Calculated properties

We ran PET-OMat-S (machine-learned potential) on SiGe (R-3m) (-1% uniaxial strain along [11-20]) and found that its strain-induced change in total energy is 0.983 meV per atom and its σ (uniaxial, tension positive) is -1.395 GPa.